crystal	space group	system	functional	remark	result
amorphous oxide of In and Ga in the atomic ratio 3:1	-	In atom (bonded to 6 O; 3.90 Å from the defect) at an O vacancy holding one H (charge +1; as H on metal; the missing O was bonded to 3 In and 1 Ga; nearest metals In at 2.1 Å, Ga at 2.2 Å, In at 2.2 Å, In at 2.5 Å and In at 3.4 Å)	LAK on r2SCAN geometries	such values missed their lab check, which had only other elements; a learned potential made the glass; the sign means little, as η is near 1	¹¹⁵In nuclear quadrupole coupling constant (C_Q) -186 MHz
amorphous In-Ga-Zn oxide (In:Ga:Zn = 2:1:2)	-	O atom (neighbours In at 2.07 Å (which has 5 O), In at 2.08 Å (5 O), In at 2.09 Å (5 O)), defect-free, quenched sample 5, 1 eV broadening, energy scale calibrated to ZnO's measured peak	r2SCAN with a full core hole	such values missed their lab check; a learned potential made the glass	photon energy at which the O K-edge absorption cross section first reaches 0.25 Mb 531.31 eV; centre of gravity of the oxygen K-edge X-ray absorption spectrum over 528–548 eV 538.74 eV; E_peak (O K-edge XAS, peak 1 of 3) 532.8 eV; energy of the 2nd of 3 peaks in the O K-edge XANES 539.3 eV; energy position of peak 3 of 3 in the O K-edge absorption spectrum 546.2 eV
InAs (F-43m) at a substitutional Sn doping level of 5.6×10²⁰ cm⁻³ (As-site dopant fraction x = 3.12%)	-	neutral dopants in a periodic supercell, lattice constants fixed at the undoped r2SCAN+rVV10 values, without SOC	r²SCAN	not checked against measurements	retained spectral weight (unfolded band, Fermi surface) 64 %; Sn character of the band at the Fermi surface 15 %; replaced-atom character of the undoped band at the Fermi surface 2.3 %
wurtzite GaN	P63mc	Ca on Ga's site next to Mn on Ga's site, charge +1, spin 1, about Cs symmetry, nucleus: Mn with 4 N at 1.73 to 1.83 Å, part of the defect and with the most spin	PBEsol on HSE06 geometries	-	net unpaired spin inside the atomic Voronoi polyhedron 1.716 electrons
amorphous SiO2 with a surface OH density of 4.1 nm⁻²	-	band of the antisymmetric C-H stretch of CH3 bonded to N (mixed with the symmetric C-H stretch of CH3 bonded to C; antisymmetric C-H stretch of CH2 bonded to C and N; the lower in wavenumber of 2 such; one mode per cell) at the reacting site after the step (O)2Hf(NEtMe)2* + H2O → (O)2Hf(NEtMe)(OH)* + HNEtMe (earlier: Hf(NEtMe)4 binds at O-H and loses NEtMe as HNEtMe, then the grafted group loses NEtMe as HNEtMe to another O-H), simulation cell of 1.5 nm²	r2SCAN+rVV10	not checked against measurements; one small patch, and a learned potential made the glass; the product may have lower forms	infrared intensity per cell for polarization perpendicular to the surface 0.2 km/mol
a Ga vacancy near the interface of SiO2 on the polar faces of Al0.25Ga0.75N	-	3.9 Å into the Al0.25Ga0.75N from interface 2, the N face, (000-1), of Al0.25Ga0.75N against SiO2, at a site bonded to 4 N	r²SCAN	one site in one model; a metastable level in HSE06; a broken-symmetry spin state; the same calculation in HSE06 missed its lab check	(+1/0) charge transition level above the VBM of Al0.25Ga0.75N 0.27 eV
tetragonal (P42/nmc) Hf0.5Zr0.5O2 with Si on 3.12% of the cation sites and uncompensated vacancies on 3.12% of the O sites	-	stress-free, one quasi-random Zr16Hf15SiO62 cell	LDA	not checked against measurements	shortest edge length of the pseudo-cubic unit cell 5.005 Å
amorphous oxide of Ga and Zn in the atomic ratio 5:1	-	O atom (bonded to 3 Ga; 3.41 Å from the defect) at an O vacancy (charge 0; the missing O was bonded to 3 Ga; nearest metals Ga at 1.5 Å, Ga at 1.6 Å, Ga at 2.8 Å, Ga at 3.1 Å and Ga at 3.7 Å)	LAK on r2SCAN geometries	such values missed their lab check; a learned potential made the glass	¹⁷O quadrupole coupling constant (C_Q) 4.31 MHz